Simulation summary

pair of bare Ru(0001) and, as its reference, amorphous SiO₂ with 4.1 OH/nm², initial uptake of MoCl5 after the inhibitor (dimethylamino)trimethylsilane (100 Pa; a full layer wherever it stays), precursor partial pressure 10 Pa
functional: transition-state theory on r2SCAN+rVV10 (no better than guessing on published processes)
remark: this method missed its lab check on sticking probabilities; first steps on ideal surfaces, not a film's selectivity; one patch of a glass that a learned potential made; the slab has a lower form; this approach missed its lab check on selectivity; uptake on Ru(0001) may be too high
log10 of the uptake rate on Ru(0001) over that on SiO2 (250 °C): 16.2